Relaxed structures from a DFT study of Pt on Si's site at the perfect screw dislocation in Si (Fd-3m)

They can include metastable forms and reference structures, such as a clean host or a free molecule. Learned potentials proposed many of the starting structures, and made any amorphous part.

The defect in the dipole's cell (PtSi575), relaxed in r2SCAN:
576
Lattice="20.3435 -18.8596 1.9249 19.8426 18.8596 -1.9245 0 0 15.3992" pbc="T T T"
Si 28.896 9.825 -0.967
Si 26.66 9.092 -0.75
Si 13.284 8.967 -0.684
Si 24.438 5.971 -0.573
Si 13.281 6.611 -0.621
Si 15.504 9.773 -0.551
Si 24.413 13.011 -0.581
Si 17.768 5.877 -0.46
Si 19.987 6.684 -0.455
Si 19.976 9.04 -0.497
Si 22.198 9.843 -0.544
Si 15.501 12.132 -0.518
Si 22.19 12.203 -0.489
Si 17.72 12.934 -0.446
Si 17.8 3.523 -0.318
Si 17.696 15.289 -0.315
Si 19.908 16.104 -0.295
Si 15.747 0.367 -0.018
Si 22.388 0.423 0.007
Si 39.051 0.384 0.007
Si 19.844 18.456 -0.048
Si 13.581 -0.45 0.055
Si 5.594 0.441 0.08
Si 28.775 0.565 0.209
Si 24.642 -3.492 0.424
Si 13.511 -2.808 0.364
Si 5.486 2.785 0.359
Si 34.52 3.473 0.38
Si 32.3 2.652 0.496
Si 11.325 -3.697 0.644
Si 26.824 -2.598 0.595
Si 7.718 3.507 0.611
Si 11.312 -6.015 0.716
Si 7.711 5.882 0.709
Si 30.027 6.688 0.827
Si 29.142 -9.033 0.929
Si 29.137 -6.666 0.855
Si 30.03 9.043 0.91
Si 9.059 -6.678 1.037
Si 9.924 9.016 0.98
Si 27.778 6.036 1.14
Si 9.926 6.652 1.056
Si 31.351 -5.894 1.195
Si 27.758 3.726 1.192
Si 12.159 9.763 1.197
Si 25.548 9.852 1.228
Si 31.336 -3.516 1.293
Si 25.601 2.758 1.348
Si 14.412 5.846 1.35
Si 25.546 12.217 1.294
Si 6.764 -2.663 1.376
Si 12.209 2.679 1.355
Si 16.636 6.646 1.439
Si 23.333 6.698 1.388
Si 16.627 9.003 1.39
Si 23.324 9.06 1.364
Si 18.848 9.806 1.428
Si 14.375 12.915 1.395
Si 4.545 -3.485 1.496
Si 33.57 -2.798 1.533
Si 14.43 3.488 1.496
Si 21.112 5.901 1.475
Si 18.837 12.162 1.472
Si 21.056 12.967 1.459
Si 10.291 -0.547 1.606
Si 18.928 2.736 1.64
Si 21.141 3.544 1.609
Si 21.027 15.322 1.601
Si 33.442 -0.454 1.811
Si 2.192 0.415 1.904
Si 12.412 0.356 1.888
Si 19.013 0.387 1.917
Si 35.675 0.359 1.91
Si 16.801 -0.428 1.963
Si 23.555 -0.354 1.98
Si 6.677 -0.338 2.027
Pt 25.73 0.502 2.05
Si 19.153 -16.123 2.176
Si 21.365 -15.308 2.2
Si 21.302 -3.53 2.226
Si 16.843 -2.781 2.194
Si 21.345 -12.953 2.333
Si 19.096 -6.696 2.345
Si 14.629 -3.584 2.294
Si 23.519 -2.706 2.299
Si 35.646 2.703 2.257
Si 4.36 3.573 2.286
Si 16.88 -12.218 2.369
Si 23.564 -12.151 2.412
Si 16.877 -9.859 2.422
Si 23.564 -9.793 2.447
Si 19.099 -9.054 2.384
Si 14.638 -5.938 2.421
Si 21.317 -5.888 2.362
Si 14.656 -13.023 2.455
Si 25.787 -6.632 2.531
Si 10.158 -2.771 2.512
Si 31.125 3.468 2.534
Si 12.421 -9.081 2.616
Si 25.784 -8.987 2.589
Si 12.423 -6.734 2.627
Si 28.021 -3.49 2.61
Si 28.019 -5.862 2.717
Si 28.623 0.559 2.73
Si 8.815 2.868 2.659
Si 31.141 5.839 2.678
Si 8.712 0.561 2.933
Si 28.894 9.828 2.89
Si 7.936 -5.864 3.03
Si 28.864 2.854 3.043
Si 11.06 5.85 3.049
Si 32.502 -6.745 3.115
Si 26.67 6.709 3.133
Si 26.663 9.069 3.13
Si 7.948 -3.496 3.151
Si 30.223 -2.764 3.239
Si 11.064 3.483 3.187
Si 13.285 6.636 3.234
Si 13.276 8.998 3.171
Si 24.467 5.868 3.281
Si 19.973 9.032 3.349
Si 15.503 9.782 3.299
Si 22.195 9.834 3.301
Si 15.494 12.139 3.331
Si 24.409 13 3.257
Si 34.704 -3.589 3.447
Si 24.499 3.475 3.369
Si 17.762 5.869 3.386
Si 19.983 6.674 3.389
Si 22.188 12.193 3.356
Si 17.714 12.941 3.404
Si 36.917 -2.785 3.549
Si 3.393 -2.718 3.478
Si 15.572 2.699 3.477
Si 22.267 2.749 3.547
Si 17.789 3.512 3.525
Si 17.688 15.298 3.537
Si 19.901 16.108 3.559
Si 3.24 -0.378 3.818
Si 36.859 -0.431 3.778
Si 15.619 0.357 3.835
Si 22.35 0.4 3.837
Si 32.408 0.356 3.839
Si 39.07 0.383 3.831
Si 19.825 18.458 3.824
Si 26.662 -0.573 3.894
Si 13.391 -0.457 3.935
Si 20.142 -0.411 3.858
Si 5.406 0.436 3.899
Si 22.492 -16.095 4.099
Si 18.023 -15.348 4.134
Si 17.96 -3.57 4.134
Si 20.174 -2.759 4.117
Si 30.252 -0.531 4.123
Si 13.496 -2.801 4.212
Si 5.473 2.794 4.211
Si 34.502 3.483 4.24
Si 18.002 -12.991 4.273
Si 24.686 -12.933 4.339
Si 20.223 -12.185 4.267
Si 20.217 -9.828 4.312
Si 15.758 -6.727 4.333
Si 22.434 -6.67 4.313
Si 17.977 -5.925 4.263
Si 24.642 -3.517 4.281
Si 13.53 -12.247 4.425
Si 15.756 -9.085 4.363
Si 22.44 -9.027 4.359
Si 24.657 -5.875 4.42
Si 32.273 2.682 4.374
Si 26.91 -12.153 4.513
Si 13.536 -9.892 4.494
Si 26.91 -9.799 4.53
Si 11.262 -3.524 4.458
Si 26.902 -2.81 4.496
Si 7.659 3.683 4.499
Si 11.268 -5.899 4.552
Si 7.67 6.002 4.576
Si 29.143 -6.686 4.712
Si 30.015 6.646 4.673
Si 29.139 -9.045 4.776
Si 9.929 9.024 4.834
Si 30.018 9.011 4.753
Si 9.052 -6.668 4.896
Si 9.923 6.666 4.902
Si 31.394 -6.018 5.026
Si 27.801 5.871 5.014
Si 31.405 -3.697 5.096
Si 27.804 3.491 5.107
Si 12.158 9.777 5.074
Si 25.533 9.869 5.073
Si 25.531 12.224 5.145
Si 6.773 -2.695 5.196
Si 12.218 2.651 5.232
Si 14.411 5.833 5.196
Si 23.334 6.673 5.215
Si 16.627 9.001 5.237
Si 23.323 9.041 5.198
Si 4.551 -3.502 5.333
Si 25.583 2.739 5.346
Si 14.438 3.47 5.348
Si 21.108 5.897 5.318
Si 16.635 6.641 5.288
Si 18.85 9.805 5.274
Si 18.841 12.163 5.317
Si 14.378 12.915 5.253
Si 21.062 12.971 5.304
Si 33.587 -2.81 5.377
Si 21.136 3.541 5.448
Si 21.037 15.328 5.445
Si 8.693 0.531 5.455
Si 18.921 2.733 5.479
Si 6.572 -0.372 5.732
Si 33.613 -0.45 5.665
Si 18.996 0.382 5.73
Si 16.799 -0.434 5.76
Si 23.448 -0.389 5.807
Si 2.191 0.414 5.802
Si 25.67 0.406 5.756
Si 35.791 0.36 5.751
Si 12.308 0.325 5.88
Si 19.159 -16.127 6.02
Si 21.372 -15.318 6.046
Si 16.832 -2.784 6.033
Si 14.62 -3.593 6.137
Si 21.291 -3.54 6.08
Si 23.507 -2.732 6.145
Si 35.662 2.701 6.094
Si 4.356 3.57 6.142
Si 21.349 -12.962 6.181
Si 16.876 -12.216 6.221
Si 19.096 -9.055 6.237
Si 19.091 -6.699 6.199
Si 21.31 -5.895 6.214
Si 14.653 -13.019 6.315
Si 23.569 -12.162 6.262
Si 16.874 -9.858 6.275
Si 23.562 -9.808 6.298
Si 14.633 -5.949 6.261
Si 12.406 -9.091 6.438
Si 25.789 -9.032 6.437
Si 12.409 -6.733 6.428
Si 25.784 -6.674 6.384
Si 8.824 2.754 6.366
Si 31.113 3.48 6.422
Si 28.034 -3.58 6.501
Si 10.167 -2.882 6.505
Si 31.131 5.85 6.541
Si 28.018 -5.926 6.597
Si 30.322 -0.585 6.662
Si 28.891 9.814 6.733
Si 10.273 -0.576 6.783
Si 7.918 -5.863 6.887
Si 11.043 5.848 6.895
Si 26.654 6.72 6.937
Si 32.5 -6.727 7.012
Si 7.917 -3.497 7.029
Si 30.267 -2.894 6.952
Si 11.033 3.479 7.01
Si 13.284 8.966 7.016
Si 26.657 9.07 6.951
Si 28.907 2.749 7.062
Si 24.442 5.912 7.144
Si 13.282 6.61 7.078
Si 15.504 9.773 7.148
Si 22.201 9.833 7.141
Si 24.412 13.009 7.115
Si 17.769 5.875 7.235
Si 19.989 6.679 7.237
Si 19.977 9.036 7.198
Si 15.5 12.132 7.181
Si 22.191 12.196 7.202
Si 34.703 -3.59 7.302
Si 3.412 -2.719 7.32
Si 15.588 2.706 7.334
Si 24.456 3.553 7.26
Si 17.719 12.934 7.252
Si 36.913 -2.782 7.408
Si 22.241 2.76 7.398
Si 17.8 3.52 7.375
Si 17.696 15.29 7.383
Si 19.907 16.106 7.403
Si 32.369 0.318 7.553
Si 19.84 18.458 7.646
Si 13.58 -0.451 7.75
Si 3.368 -0.376 7.676
Si 20.077 -0.407 7.702
Si 36.852 -0.432 7.665
Si 15.747 0.365 7.673
Si 22.278 0.41 7.667
Si 39.047 0.386 7.698
Si 26.658 -0.389 7.777
Si 5.594 0.44 7.78
Si 22.486 -16.093 7.959
Si 18.032 -15.342 7.977
Si 17.944 -3.567 7.981
Si 20.156 -2.757 7.964
Si 28.772 0.533 8.005
Si 18.008 -12.988 8.119
Si 20.227 -12.183 8.113
Si 17.965 -5.923 8.112
Si 24.644 -3.517 8.127
Si 13.509 -2.81 8.061
Si 5.486 2.784 8.06
Si 34.518 3.469 8.079
Si 24.688 -12.935 8.2
Si 20.22 -9.828 8.16
Si 15.75 -9.083 8.214
Si 22.441 -9.026 8.207
Si 15.746 -6.726 8.185
Si 22.435 -6.67 8.162
Si 32.299 2.646 8.196
Si 13.52 -12.232 8.279
Si 13.522 -9.867 8.343
Si 24.658 -5.874 8.264
Si 11.323 -3.701 8.342
Si 26.865 -2.714 8.288
Si 7.719 3.506 8.312
Si 26.904 -12.137 8.414
Si 26.908 -9.788 8.413
Si 11.309 -6.02 8.414
Si 7.712 5.88 8.412
Si 30.014 6.673 8.532
Si 29.148 -9.056 8.643
Si 29.152 -6.7 8.58
Si 30.022 9.031 8.61
Si 9.056 -6.686 8.736
Si 9.926 9.012 8.695
Si 9.927 6.648 8.764
Si 31.362 -5.909 8.897
Si 27.749 3.686 8.926
Si 27.763 6.006 8.852
Si 12.162 9.759 8.901
Si 25.547 9.852 8.923
Si 31.358 -3.534 8.992
Si 14.414 5.846 9.049
Si 25.546 12.216 8.99
Si 6.764 -2.664 9.075
Si 12.211 2.679 9.054
Si 16.638 6.645 9.137
Si 23.325 6.708 9.076
Si 16.627 9.002 9.088
Si 23.32 9.065 9.054
Si 18.849 9.805 9.124
Si 14.378 12.912 9.097
Si 4.544 -3.487 9.194
Si 33.585 -2.804 9.233
Si 25.566 2.791 9.201
Si 14.433 3.487 9.195
Si 21.106 5.904 9.173
Si 18.837 12.162 9.17
Si 21.056 12.967 9.151
Si 10.296 -0.547 9.306
Si 18.918 2.736 9.337
Si 21.129 3.548 9.308
Si 21.026 15.322 9.297
Si 33.467 -0.458 9.497
Si 23.335 -0.384 9.645
Si 2.19 0.417 9.601
Si 12.418 0.355 9.588
Si 18.986 0.387 9.617
Si 25.495 0.439 9.587
Si 35.692 0.36 9.6
Si 16.783 -0.43 9.663
Si 6.677 -0.34 9.726
Si 19.152 -16.122 9.872
Si 21.364 -15.307 9.898
Si 21.279 -3.542 9.924
Si 16.835 -2.783 9.893
Si 21.345 -12.952 10.032
Si 19.088 -6.702 10.045
Si 14.623 -3.588 9.993
Si 23.489 -2.726 9.981
Si 35.653 2.704 9.953
Si 4.359 3.574 9.985
Si 16.878 -12.221 10.068
Si 23.564 -12.151 10.112
Si 16.873 -9.863 10.122
Si 23.564 -9.793 10.149
Si 19.095 -9.058 10.084
Si 14.633 -5.943 10.121
Si 21.306 -5.896 10.061
Si 14.654 -13.027 10.154
Si 25.789 -6.633 10.235
Si 10.159 -2.772 10.21
Si 31.155 3.487 10.239
Si 12.414 -9.089 10.316
Si 25.784 -8.988 10.291
Si 12.418 -6.74 10.327
Si 28.038 -3.499 10.322
Si 28.025 -5.868 10.429
Si 8.817 2.866 10.359
Si 31.153 5.852 10.381
Si 28.803 0.57 10.517
Si 8.714 0.56 10.632
Si 28.895 9.835 10.589
Si 7.937 -5.865 10.727
Si 32.507 -6.75 10.821
Si 7.949 -3.496 10.85
Si 28.909 2.878 10.766
Si 11.063 5.846 10.753
Si 26.662 6.726 10.834
Si 26.664 9.082 10.828
Si 30.25 -2.775 10.932
Si 11.066 3.48 10.889
Si 13.288 6.634 10.935
Si 13.279 8.997 10.874
Si 24.438 5.946 11
Si 19.972 9.035 11.048
Si 15.506 9.78 11
Si 22.19 9.847 10.992
Si 15.496 12.137 11.033
Si 24.409 13.003 10.954
Si 24.45 3.594 11.109
Si 17.761 5.87 11.086
Si 19.98 6.677 11.09
Si 22.186 12.202 11.05
Si 17.716 12.941 11.105
Si 34.708 -3.591 11.153
Si 3.392 -2.717 11.176
Si 15.572 2.699 11.179
Si 17.788 3.513 11.227
Si 17.689 15.297 11.24
Si 36.92 -2.785 11.251
Si 22.246 2.772 11.255
Si 19.902 16.106 11.259
Si 26.776 -0.329 11.444
Si 3.237 -0.377 11.516
Si 36.868 -0.431 11.476
Si 15.624 0.358 11.545
Si 22.287 0.423 11.549
Si 32.502 0.36 11.545
Si 39.075 0.384 11.529
Si 19.824 18.457 11.526
Si 13.395 -0.456 11.64
Si 20.103 -0.4 11.571
Si 5.405 0.436 11.597
Si 22.491 -16.093 11.798
Si 18.028 -15.345 11.832
Si 17.956 -3.567 11.835
Si 20.166 -2.751 11.818
Si 30.387 -0.548 11.823
Si 13.498 -2.8 11.913
Si 5.472 2.795 11.91
Si 34.522 3.492 11.939
Si 18.006 -12.988 11.972
Si 24.687 -12.932 12.039
Si 20.226 -12.18 11.967
Si 20.221 -9.822 12.011
Si 15.758 -6.724 12.033
Si 22.439 -6.658 12.01
Si 17.976 -5.922 11.963
Si 24.638 -3.484 11.967
Si 13.54 -12.239 12.125
Si 15.759 -9.081 12.063
Si 22.443 -9.017 12.058
Si 24.661 -5.848 12.113
Si 26.853 -2.653 12.092
Si 32.303 2.686 12.07
Si 26.911 -12.151 12.214
Si 13.54 -9.885 12.194
Si 26.91 -9.796 12.232
Si 11.264 -3.522 12.158
Si 7.659 3.683 12.198
Si 11.27 -5.896 12.252
Si 7.671 6.002 12.276
Si 29.137 -6.668 12.426
Si 30.024 6.663 12.371
Si 29.135 -9.033 12.486
Si 9.929 9.027 12.534
Si 30.024 9.025 12.453
Si 9.054 -6.662 12.595
Si 9.923 6.667 12.602
Si 31.395 -6.019 12.731
Si 27.806 5.904 12.711
Si 31.401 -3.7 12.806
Si 27.813 3.532 12.8
Si 12.158 9.779 12.776
Si 25.532 9.884 12.771
Si 25.532 12.235 12.844
Si 6.774 -2.694 12.894
Si 12.22 2.649 12.933
Si 14.413 5.833 12.898
Si 23.31 6.735 12.923
Si 16.628 9 12.938
Si 23.311 9.085 12.903
Si 4.551 -3.5 13.031
Si 25.576 2.82 13.027
Si 21.102 5.91 13.024
Si 16.636 6.641 12.99
Si 18.851 9.806 12.976
Si 18.842 12.163 13.018
Si 14.378 12.916 12.956
Si 21.063 12.971 13.005
Si 33.589 -2.811 13.081
Si 14.44 3.47 13.051
Si 21.038 15.328 13.146
Si 8.693 0.531 13.154
Si 18.918 2.738 13.187
Si 21.127 3.553 13.161
Si 33.659 -0.452 13.382
Si 6.572 -0.371 13.431
Si 25.67 0.486 13.358
Si 16.809 -0.429 13.478
Si 23.464 -0.36 13.476
Si 2.19 0.414 13.503
Si 19.008 0.389 13.462
Si 35.824 0.362 13.462
Si 12.31 0.325 13.583
Si 19.162 -16.125 13.719
Si 21.374 -15.314 13.745
Si 16.837 -2.78 13.737
Si 14.624 -3.588 13.839
Si 21.296 -3.524 13.777
Si 23.51 -2.704 13.835
Si 35.672 2.703 13.798
Si 4.356 3.572 13.841
Si 21.352 -12.958 13.881
Si 16.885 -12.209 13.921
Si 19.102 -9.047 13.936
Si 19.097 -6.69 13.898
Si 21.317 -5.882 13.912
Si 14.664 -13.011 14.014
Si 23.572 -12.154 13.962
Si 16.88 -9.851 13.974
Si 23.566 -9.797 13.997
Si 14.638 -5.943 13.962
Si 12.412 -9.082 14.138
Si 25.792 -9.013 14.134
Si 12.414 -6.726 14.129
Si 25.784 -6.649 14.076
Si 8.824 2.754 14.064
Si 31.139 3.497 14.109
Si 27.98 -3.447 14.157
Si 10.169 -2.879 14.204
Si 31.143 5.864 14.236
Si 27.995 -5.834 14.279
Si 30.364 -0.575 14.329
Si 10.273 -0.575 14.483
Si 7.92 -5.856 14.587
Si 30.244 -2.873 14.646
Si 11.044 5.846 14.592
Si 26.658 6.749 14.633
Si 32.498 -6.724 14.717
Si 7.919 -3.492 14.729
Si 28.933 2.794 14.739
Si 11.033 3.478 14.709
Si 24.447 3.633 14.928
Si 34.699 -3.589 15.007
Si 3.413 -2.719 15.019
Si 15.589 2.707 15.038
Si 36.911 -2.783 15.111
Si 22.261 2.77 15.097
Si 32.388 0.329 15.252
Si 3.368 -0.376 15.376
Si 20.152 -0.39 15.423
Si 36.858 -0.433 15.382
Si 26.625 -0.241 15.421
Si 22.486 -16.092 15.659
Si 18.039 -15.338 15.679
Si 17.96 -3.555 15.683
Si 20.176 -2.743 15.669
Si 18.013 -12.984 15.82
Si 20.231 -12.178 15.813
Si 17.975 -5.913 15.813
Si 24.689 -12.931 15.898
Si 20.225 -9.822 15.859
Si 15.757 -9.075 15.913
Si 22.446 -9.016 15.906
Si 15.754 -6.717 15.885
Si 22.442 -6.658 15.86
Si 13.531 -12.221 15.977
Si 13.529 -9.857 16.042
Si 24.664 -5.854 15.96
Si 26.905 -12.131 16.111
Si 26.907 -9.78 16.107
